Within r2SCAN with HSE06 band edges, a bromine substitutional on selenium (BrSe) in marcasite-type FeSe$_2$ (Pnnm, #58) is found to have a 0–0 transition energy for hole capture starting from charge state 0 of 0.86 eV, a reorganisation energy λ for hole capture by a centre of charge 0 of 0.14 eV, a mean phonon energy of the q → q + 1 hole-capture transition with q = 0 of 29 meV, a lower bound to the Huang-Rhys S factor for hole capture at a centre in charge state 0 of 4.9, a classical barrier ΔE$_b$ for non-radiative hole capture in the 0 charge state of 0.89 eV and an E$_{em}$ (radiative h⁺ capture, initial charge 0) of 0.71 eV. The (001) surface of LaRu2As2 (I4/mmm) (ending in La over As) was studied in r²SCAN, where its work function Φ equals 2.41 eV. Within r2SCAN+rVV10, the (112) surface of Sr4CaTe5 (I4/mmm) (ending in half a plane of CaTe over SrTe) is found to have a calculated electronic band gap of the surface of 2.03 eV. Te vacancy in BaY2Te4 (Pnma) (site 4c at 0.37 0.25 0.53) was studied in DD-RSH-CAM (remark: further charges may be stable), where its (2+/+) double donor level above the valence band equals 1.48 eV, its (2+/+) double donor level below the conduction band equals 0.11 eV, its (+/0) donor level above the valence band equals 1.56 eV and its (+/0) donor level below the conduction band equals 0.03 eV. A self-trapped electron in NbSeCl$_3$ (P2/c, #13) was studied in r2SCAN+rVV10 (remark: no self-trapped carrier was found), where its energy gain upon self-trapping equals 0.00 eV. Within HSE06, tin diffusing interstitially in orthorhombic Si$_2$N$_2$O (neutral) is found to have a migration barrier height along [0 0 1] of 0.95 eV. the ZrAuZn$_4$ (0001) surface (P6/mmm, #191) (outermost layer a half layer of Au, subsurface 2 Zn) was studied in r²SCAN, where its scalar surface stress ½ Tr f (positive if tensile) equals -0.7 N/m. A scandium vacancy (VSc) in cubic Sc$_2$O$_3$ was studied in r²SCAN, where its (0/3-) transition level above the valence band equals 0.96 eV. the Sn$_2$IF$_3$ (010) surface (Cmcm, #63) (outermost layer a half layer of I, subsurface 2 Sn, from the bulk band edges) was studied in r²SCAN, where its CBM depth below vacuum equals 3.24 eV. Within r²SCAN, the Ba$_2$MgSeO$_6$ (111) surface (Fm$\bar{3}$m, #225) (outermost layer a half layer of Mg, subsurface Ba) is found to have a surface energy of 1.11 J m-2. Within r2SCAN with HSE06 band edges, a lanthanum substitutional on mercury (LaHg) in Hg$_2$(AsO$_4$)F (C2/c, #15) (crystallographic site 8f, atomic coordinates (0.05, 0.25, 0.49)) is found to have a (+/0) donor level above the valence band of 2.18 eV and a (+/0) donor level below the conduction band of 0.03 eV. Within r2SCAN with HSE06 band edges, an aluminum self-interstitial ($\mathrm{Al_{i}}$) in SrAl$_2$O$_4$ (P2$_1$, #4) (remark: further charges may be stable) is found to have a (3+/+) transition level above the valence band of 3.96 eV and a (3+/+) transition level below the conduction band of 1.99 eV.